ZrO₂ in the tetragonal P42/nmc structure with Sr replacing 3.12% of the cations, charge-balanced by vacancies on 1.56% of the O sites, polar-phase (111) in-plane lattice, ε∥ = -1%, this phase in its lowest-energy epitaxial orientation, single quasirandom Zr₃₁SrO₆₃ supercell by r2SCAN+rVV10 (remark: this method missed its lab check; functionals disagree widely) → mean static permittivity (at fixed strain) 64.3, static permittivity normal to the film (at fixed strain, with its fourfold axis at about 55° to the film's normal) 95.2, lowest principal static permittivity (at fixed strain) 22.1, middle principal static permittivity (at fixed strain) 46.9, highest principal static permittivity (at fixed strain) 123.8
the gas-phase dissociation AlMe(OMe) → AlMe + OCH3 by ωB97M-V//ωB97X-D3(BJ) (remark: not checked against measurements) → bond dissociation energy at 0 K 3.19 eV
gas-phase reaction RuCl2(CO)3 → RuCl2(CO)2 + CO by a collision-limit estimate on ωB97M(2)//PBE0-D3(BJ) with Lindemann falloff (remark: not checked against measurements) → log10 of an upper bound on the rate constant in s⁻¹ (300 °C, in 100 Pa of N2) 3.8
amorphous HfO2 with 6.7 OH per nm², reaction Ru(tmm)(CO)3 → Ru(tmm)(CO)2* + CO (Ru(tmm)(CO)3 = tricarbonyl(trimethylenemethane)ruthenium) at a full inhibitor layer of bis(dimethylamino)dimethylsilane (bound by SiMe2(NMe2)2 + H* → SiC4H12N* + C2H7N; 1.7 per nm²), less one molecule per cell,, 1.19 nm² cell, gas at 10 Pa by transition-state theory on ωB97M-V//r2SCAN+rVV10 (remark: not checked against measurements; one patch of a glass that a learned potential made; with estimated vibrations) → Arrhenius activation energy of desorption of the gaseous product (250 °C) 0.44 eV, log10 of the rate constant of desorption of the gaseous product in s⁻¹ (250 °C) 9.7
fragmentation of adsorbed SiClN(CH₃)₂ into N(CH₃)₂ and SiCl adspecies on Si-terminated NiSi₂(111) by rev-vdW-DF2 (remark: this method missed its lab check) → activation barrier from the adsorbed reactant 0.41 eV
h-boron nitride [P6₃/mmc], As replacing B (AsB) by DD-RSH-CAM → highest stable charge 2 e, lowest stable charge -2 e
a free-standing (-101) film of 6 cation layers cut from monoclinic (P21/c) Hf0.5Zr0.5O2, Hf and Zr in alternate planes, bare by one-shot HSE06 on r2SCAN+rVV10 orbitals and geometries (remark: this method missed its lab check; the k-mesh can miss a band edge) → ionisation energy (from the bulk band edge, mean of both faces) 7.53 eV
wurtzite AlN with a B cation site fraction of 8.33% and every dopant column along c fully occupied, monodomain state, Al₄₄B₄N₄₈ cell at its equilibrium lattice parameters by HSE06 hybrid DFT (remark: not checked against measurements) → elastic constant C11 425 GPa, elastic constant C12 146 GPa, elastic constant C13 116 GPa, elastic constant C33 391 GPa, elastic constant C44 130 GPa
gaseous W(NtBu), name: (tert-butylimido)tungsten by ωB97M-V//ωB97X-D3(BJ) → ground-state spin multiplicity 3
near-interface Si dangling bond with two O and one Si back-bonds at SiO₂ on Si(111), 1.4 Å into the amorphous SiO2 from interface 1, total charge +1, reaction: Si-H + H on an anion → bare Si + H2 by HSE06 hybrid DFT (remark: one path at one site in one model; this method missed its lab check) → energy of the transition state relative to the neutral dangling bond alone, H2 in the gas and a hole at the valence edge of Si -0.18 eV, energy of the final state relative to the neutral dangling bond alone, H2 in the gas and a hole at the valence edge of Si -0.73 eV
amorphous 4:1:1 indium-gallium-zinc oxide, H atom (of a hydroxyl; nearest O at 1.023 and 1.48 Å; its O has Zn at 2.04 Å (which has 4 O), In at 2.15 Å (6 O), In at 2.18 Å (6 O)) at interstitial H (charge -1; as a hydroxyl; nearest metals In at 2.4 Å, Zn at 2.6 Å, In at 2.8 Å, In at 2.8 Å and In at 3.1 Å) by HSE06 on r2SCAN geometries (remark: such values missed their lab check, which had only other elements; a learned potential made the glass; metals trap two of the electrons, and in HSE06 such forms are almost never as stable as charge +1; includes a lasting rearrangement of the glass) → quadrupole coupling C_Q of ²H 0.151 MHz, field-gradient asymmetry η 0.05
Te–Pb pair (neutral atoms, isolated), lowest electronic state found, unrestricted calculation by scalar-relativistic r2SCAN → expectation value of S² (0.4 Å apart) 6.01, expectation value of S² (0.45 Å apart) 2.01, expectation value of S² (0.5 Å apart) 0.00, expectation value of S² (0.6 Å apart) 6.01, expectation value of S² (0.7 Å apart) 2.00, expectation value of S² (0.8 Å apart) 6.01
iridium [Fm3̄m], Sᵢ diffusion, S in 4-fold Ir coordination at the rate-determining saddle point for three-dimensional diffusion by r2SCAN meta-GGA → shortest S-Ir distance 2.02 Å, distance of S from the nearest ideal Ir site 1.58 Å, length of S's hop 1.67 Å
4H-SiC (P63mc) with Ga on 1.56% of the C sites (7.6×10²⁰ cm⁻³), periodic array of neutral dopants, site beside 4 Si (hexagonal), at the undoped r2SCAN lattice, site symmetry 3m, no spin-orbit coupling by HSE06 on r2SCAN geometries (remark: not checked against measurements; another form is close in energy, and other methods may prefer it) → calculated mean energy of the lowest minority-spin impurity band in the gap (above the valence band edge) 0.90 eV, calculated bottom of the lowest minority-spin impurity band in the gap (above the valence band edge) 0.87 eV, calculated top of the lowest minority-spin impurity band in the gap (above the valence band edge) 0.92 eV, filling of the lowest minority-spin impurity band in the gap 100 %, share on Ga of the lowest minority-spin impurity band in the gap 30 %, share on Ga's neighbors of the lowest minority-spin impurity band in the gap 26 %
amorphous InGaZnO4 (cooled at 3 K/ps), 96 O atoms, defect-free, quenched sample 7 by HSE06 on r2SCAN geometries (remark: such values missed their lab check; a learned potential made the glass) → mean size of the quadrupole coupling C_Q of ¹⁷O (over all) 3.81 MHz, mean size of the quadrupole coupling C_Q of ¹⁷O (over the 47 bonded to 3 metals) 5.03 MHz, mean size of the quadrupole coupling C_Q of ¹⁷O (over the 47 bonded to 4 metals) 2.63 MHz
amorphous Ta2O5 with 4.7 OH per nm², reaction O-[C4H12NSi]* + MoCl5 → O-MoCl4* + [C4H12NSi]Cl at a full inhibitor layer of bis(dimethylamino)dimethylsilane (bound by SiMe2(NMe2)2 + H* → SiC4H12N* + C2H7N; 3.1 per nm²), less one molecule per cell,, 1.27 nm² cell by rev-vdW-DF2//r2SCAN+rVV10 (remark: not checked against measurements; one patch of a glass that a learned potential made; other bonds change too; the slab has a lower form) → reaction energy (from the separated reactants to the adsorbed products) -0.11 eV, reaction energy (from the separated reactants to the separated products) -0.62 eV
the reaction chain-C6* → CCCC* + C2* on Mo(321), chain-C6: a chain of bare carbon atoms by harmonic transition-state theory on rev-vdW-DF2 (remark: this method missed its lab check on barriers; further bonds break past the saddle) → log10 of the forward rate constant in s⁻¹ (200 °C) 8.5, log10 of the forward rate constant in s⁻¹ (300 °C) 9.3, log10 of the forward rate constant in s⁻¹ (400 °C) 9.9, log10 of the backward rate constant in s⁻¹ (300 °C, per site at unit coverages) 3.5
polar orthorhombic (Pca21) ZrO2, (101) film at +1% biaxial strain, single domain, axis 1 the long one and 3 along the polarization as counted from fluorite by DFT (PBEsol) (remark: not checked against measurements) → piezoelectric constant d33,f of a clamped film (along its normal) -3.34 pm/V
bare Cu(111) slab, reaction RuO4 → RuO3* + O* at a full inhibitor layer of HCOOH (bound by HCOOH → CHO2* + ½ H2; 6.7 per nm²), less one molecule per cell,, 1.48 nm² supercell, gas pressure 10 Pa by transition-state theory on r2SCAN+rVV10 (remark: not checked against measurements; from a constrained structure, not a true saddle; the inhibitors move aside, over an unknown barrier; the product can fall back, so it assumes a further step that takes 1 s; with estimated vibrations) → log10 of the net rate per site in s⁻¹, ignoring competing reactions (150 °C) 3.0, log10 of the net rate per site in s⁻¹, ignoring competing reactions (250 °C) 3.4, log10 of the net rate per site in s⁻¹, ignoring competing reactions (350 °C) 3.0
fourth intermediate in the aqueous cleavage of the Ge-O bond of Ge(OH)F2-OGe(OH)3 (a cluster model of GeO2) by H2O2 (keeping its O-O bond), 3 further explicit waters, etchant at 1 mol/L, associative path; at this point: adduct by B3LYP-D4/C-PCM → Ge-O distance (bond to the leaving group) 2.089 Å
bare W(110) slab, reaction HfCp(NMe2)3 → C11H22HfN3* + H* (by C-H scission; HfCp(NMe2)3 = (cyclopentadienyl)tris(dimethylamido)hafnium) at a full inhibitor layer of iodoethane (bound by EtI → C2H4* + I* + ½ H2; 2.7 per nm²), less one molecule per cell,, 1.48 nm² of surface per supercell by rev-vdW-DF2//r2SCAN+rVV10 (remark: not checked against measurements; an unconfirmed saddle; the inhibitors move aside, over an unknown barrier; the reference layer relaxed to a lower form) → transition-state energy (relative to the separated reactants) -0.40 eV, activation barrier (from the adsorbed state) 0.69 eV, shift of the transition-state energy by the inhibitor (inhibited less uninhibited surface, each at its best site) 2.26 eV
amorphous Ga-Zn mixed oxide with a molar Ga-to-Zn ratio of 1:5, O atom (bonded to 1 Ga and 3 Zn; 2.62 Å from the defect) at an O vacancy holding one H (charge -1; as H on metal; the missing O was bonded to 4 Zn; nearest metals Zn at 1.4 Å, Zn at 1.6 Å, Zn at 1.8 Å, Zn at 2.2 Å and Zn at 3.6 Å) by LAK on r2SCAN geometries (remark: such values missed their lab check; a learned potential made the glass; metals trap two of the electrons, and in HSE06 such forms are almost never as stable as charge +1) → quadrupole coupling C_Q of ¹⁷O -2.93 MHz
α-gallium(III) nitride, Na replacing Ga (NaGa), 1E20 defects/cc, defect charge -2, free-carrier scattering off by HSE06 (partly with r2SCAN force constants) + T-matrix and Boltzmann transport (remark: the same calculation in r2SCAN missed its lab check on dopants that give free carriers; the defect's scattering is probably a little low) → lattice thermal conductivity at 300 K (perpendicular to c) 138 W/(m K), lattice thermal conductivity at 300 K (along c) 130 W/(m K)
gaseous MoCp(NH2)2, name: diamido(cyclopentadienyl)molybdenum by binary-encounter-Bethe (BEB) theory on Hartree-Fock orbitals with an ωB97M-V threshold (remark: not checked against measurements; Hartree-Fock's electronic state may differ from DFT's; a ground state's spin is unsure) → total electron-impact ionization cross section at 8 eV 0.234 Å², total electron-impact ionization cross section at 10 eV 0.698 Å², total electron-impact ionization cross section at 12 eV 2.02 Å², total electron-impact ionization cross section at 15 eV 4.18 Å², total electron-impact ionization cross section at 20 eV 8.48 Å², total electron-impact ionization cross section at 30 eV 14.7 Å²
hydroxylated (101) face of α-cristobalite SiO₂ with 4.9 OH nm⁻² present as single silanols, band of the antisymmetric Mo-Cl stretch of Cl bonded to Mo (one mode per cell) at the reacting site after the step O-MoCl4* + H2O → O-MoCl3(OH)* + HCl (earlier: MoCl5 binds at O-H and loses Cl as HCl), computational cell 1.6 nm² in area by DFT (PBEsol) (remark: the product may have lower forms) → mean length of the stretching bonds 2.266 Å
CH3CHCH2 adsorbed on Si-terminated Mo3Si(110) by detailed balance with unit sticking on rev-vdW-DF2 (remark: this method missed its lab check on binding energies) → log10 of the desorption rate constant in s⁻¹ (200 °C) 10.1, log10 of the desorption rate constant in s⁻¹ (300 °C) 11.3, log10 of the desorption rate constant in s⁻¹ (400 °C) 12.2
HF on (2×1) Si₀.₅Ge₀.₅(100) with the dimer dangling bonds saturated by hydrogen, one H per dimer atom, intact molecule, surface coverage 0.82 nm^-2 by r2SCAN+rVV10 (remark: one random arrangement of the alloy) → shortest nonbonded distance from adsorbate H to surface H 1.76 Å, largest change in F-H bond length on adsorption 0.012 Å
clean silicon (001) surface with a 2×1 reconstruction, reaction BH3(g) → BH2* + H* (dissociative adsorption) at neighbouring atoms of two dimers in one row (bare Si and bare Si), slab model with a 2.36 nm² lateral cell by rev-vdW-DF2//r2SCAN+rVV10 (remark: not checked against measurements; the path was followed in a higher electronic state) → reaction energy (from the separated reactants to the product) -1.68 eV
gaseous SnBr2, name: tin dibromide by binary-encounter-Bethe (BEB) theory on Hartree-Fock orbitals with an ωB97M-V threshold (remark: not checked against measurements) → electron-impact ionization rate coefficient (Maxwellian electrons, kT = 2 eV) 4.8e-16 m³/s, electron-impact ionization rate coefficient (Maxwellian electrons, kT = 3 eV) 3.8e-15 m³/s, electron-impact ionization rate coefficient (Maxwellian electrons, kT = 5 eV) 2.3e-14 m³/s, electron-impact ionization rate coefficient (Maxwellian electrons, kT = 10 eV) 1e-13 m³/s
an O vacancy near the interface of amorphous HfO2 on amorphous SiO2, 1.2 Å into the amorphous HfO2 from interface 1, total charge 0, reaction: the O vacancy + H2 → 2 H on its cations by r2SCAN meta-GGA (remark: one path at one site in one model; the H2 is bound to the site; only H's modes are counted; not checked against measurements) → zero-point correction to the forward barrier (with hydrogen) -0.054 eV, zero-point correction to the forward barrier (with deuterium) -0.038 eV, zero-point correction to the reverse barrier (with hydrogen) -0.066 eV, zero-point correction to the reverse barrier (with deuterium) -0.047 eV, zero-point correction to the reaction energy (with hydrogen) 0.012 eV, zero-point correction to the reaction energy (with deuterium) 0.009 eV
adsorbed NH₃ on a bare α-Al₂O₃ (11̄02) surface, intact molecule, surface coverage 0.82 nm^-2 by r2SCAN+rVV10 → adsorption energy (negative if bound) -1.76 eV
clean Mo(110) compared with amorphous SiO₂ with an OH density of 4.1 nm⁻², initial uptake of MoCl5 after the inhibitor aniline (100 Pa; a full layer wherever it stays), precursor pressure of 10 Pa by transition-state theory on r2SCAN+rVV10 (no better than guessing on published processes) (remark: this method missed its lab check on sticking probabilities; first steps on ideal surfaces, not a film's selectivity; one patch of a glass that a learned potential made; the limits are for a further step that takes 1 s or no time; the slab has a lower form; this approach missed its lab check on selectivity; uptake on SiO2 may be too low) → lower limit of log10 of the uptake rate on Mo(110) over that on SiO2 (400 °C) 0.0, lower limit of log10 of the uptake rate on Mo(110) over that on SiO2 (550 °C) -0.1, upper limit of log10 of the uptake rate on Mo(110) over that on SiO2 (400 °C) 1.8, upper limit of log10 of the uptake rate on Mo(110) over that on SiO2 (550 °C) 2.2